Calculated properties

Compound & Symmetry & Method & Calculated band gap E$_{g}$ [eV] \\
\hline
Ca2InIO6 & R3 & HSE & 2.8 \\